DFT results

At the optB86b-vdW level, Y3Pd2In3 (space group P-62m) (-2.4% biaxial strain in the (0001) plane, other dimensions held) shows a density of states within about 0.2 eV of the Fermi level of 0.624 states/eV per atom. According to vdW-DF2, YZnSn2 (space group P4/nmm) (+3.6% uniaxial strain along [100]) has a density of states within about 0.2 eV of the Fermi level of 0.424 states/eV per atom. At the HSE03+SOC level, SrAuAs (space group P-6m2) (-2.4% biaxial strain in the (0001) plane) shows a density of states within about 0.2 eV of the Fermi level of 0.235 states/eV per atom, a mean Fermi velocity of 4.253 10⁵ m/s, an energy relative to the unstrained cell of 18.70 meV/atom and a mean in-plane stress, positive in tension of -5.026 GPa. At the PBEsol+SOC level, Nb3Fe2Cu (space group P4/mmm) shows a density of states within about 0.2 eV of the Fermi level of 0.961 states/eV per atom, a largest spin moment on one atom of 1.149 μB and a largest orbital moment on one atom, in size of 0.028 μB. According to DFT-LDA, V2Rh3 (space group I4/mmm) (on the lattice of V2Pd3) has a density of states within about 0.2 eV of the Fermi level of 1.361 states/eV per atom. According to HISS, Nb5MnRh4 (space group P4/mmm) has a density of states within about 0.2 eV of the Fermi level of 0.472 states/eV per atom. According to DFT (PBEsol), Rb2AgF5 (space group P4/mmm) (-1% uniaxial strain along [100]) has a density of states within about 0.2 eV of the Fermi level of 0.649 states/eV per atom, an energy relative to the unstrained cell of 0.079 meV/atom and a uniaxial stress, positive in tension of -0.294 GPa. According to DFT-LDA, SnPtS2Te2 (space group P2/m) (+1.2% biaxial strain in the (001) plane) has a density of states within about 0.2 eV of the Fermi level of 0.279 states/eV per atom, an energy relative to the unstrained cell of 1.385 meV/atom and a mean in-plane stress, positive in tension of 0.964 GPa. At the rev-vdW-DF2 level, 1T-tungsten disulfide (space group P-3m1) shows a density of states within about 0.2 eV of the Fermi level of 0.414 states/eV per atom and a mean Fermi velocity of 4.345 10⁵ m/s. According to HSE06 hybrid DFT, MoAu3Te4 (space group P-43m) has a density of states within about 0.2 eV of the Fermi level of 0.248 states/eV per atom, a spin polarisation near the Fermi level of 99.80 % and a largest spin moment on one atom of 1.020 μB. At the DFT-LDA level, AsTe (space group Fm-3m) shows a density of states within about 0.2 eV of the Fermi level of 0.496 states/eV per atom and a mean Fermi velocity of 15.87 10⁵ m/s. At the DFT (PBEsol) level, HgTaNi2 (space group P4/mmm) shows a density of states within about 0.2 eV of the Fermi level of 0.474 states/eV per atom, a mean Fermi velocity of 3.820 10⁵ m/s, a shear modulus (Hill average) of 57.90 GPa, a Young's modulus (Hill average) of 155.5 GPa, an elastic constant C11 of 236.5 GPa and an elastic constant C12 of 168.8 GPa. According to DFT (PBEsol), Ni2CuSe6 (space group C2/m) (+1% uniaxial strain along [010]) has a density of states within about 0.2 eV of the Fermi level of 0.557 states/eV per atom. According to r2SCAN meta-GGA, Ni2CuAl4 (space group I4/mmm) has a density of states within about 0.2 eV of the Fermi level of 0.332 states/eV per atom, an elastic constant C13 of 88.95 GPa and an elastic constant C44 of 71.21 GPa. According to DFT (PBEsol), MoNi7 (space group P-6m2) (+0.5% biaxial strain in the (0001) plane) has a density of states within about 0.2 eV of the Fermi level of 1.164 states/eV per atom, an energy relative to the unstrained cell of 0.700 meV/atom and a mean in-plane stress, positive in tension of 2.219 GPa. According to DFT (PBEsol), W2Co3Ni3 (space group R32) (+2.25% biaxial strain in the (0001) plane, other dimensions held) has a density of states within about 0.2 eV of the Fermi level of 0.818 states/eV per atom, an energy relative to the unstrained cell of 22.26 meV/atom and a mean in-plane stress, positive in tension of 13.20 GPa. At the TASK level, Au5AgP (space group P4/mmm) shows a density of states within about 0.2 eV of the Fermi level of 0.287 states/eV per atom. According to DFT-LDA, PdNiCuSn (space group Pmmm) has a density of states within about 0.2 eV of the Fermi level of 0.420 states/eV per atom and a mean Fermi velocity of 5.995 10⁵ m/s. At the HSE06 hybrid DFT level, ordered ZnGa0.5Al0.5 (space group C2/m) (-1.2% biaxial strain in the (001) plane) (remark: doubtful: it relaxed to a cell whose proportions differ from the given one's by over 8%) shows a density of states within about 0.2 eV of the Fermi level of 0.276 states/eV per atom, a mean Fermi velocity of 14.80 10⁵ m/s, an energy relative to the unstrained cell of 2.595 meV/atom and a mean in-plane stress, positive in tension of -2.141 GPa. According to rev-vdW-DF2, Hf3S4SeTe (space group P3m1) (-0.8% biaxial strain in the (0001) plane) has a density of states within about 0.2 eV of the Fermi level of 0.225 states/eV per atom, an energy relative to the unstrained cell of 1.538 meV/atom and a mean in-plane stress, positive in tension of -1.233 GPa. According to r2SCAN meta-GGA, CaHgGe (space group P4/nmm) has a density of states within about 0.2 eV of the Fermi level of 0.226 states/eV per atom and an energy relative to the P63/mmc structure of 90.33 meV/atom. At the HSE06 hybrid DFT level, Dy2CuGa (space group P4/mmm) (-1.5% uniaxial strain along [001]) (remark: not the ground state) shows a density of states within about 0.2 eV of the Fermi level of 0.550 states/eV per atom, a spin polarisation near the Fermi level of 16.16 %, a largest spin moment on one atom of 5.099 μB, an energy relative to the unstrained cell of 1.038 meV/atom and a uniaxial stress, positive in tension of -1.165 GPa. According to OFR2, Hg2Y3 (space group P4/mmm) (at 6 GPa) has a density of states within about 0.2 eV of the Fermi level of 1.108 states/eV per atom. According to MVS, Hf4AuGeC2 (space group P-6m2) (+3% biaxial strain in the (0001) plane, other dimensions held) has a density of states within about 0.2 eV of the Fermi level of 0.435 states/eV per atom.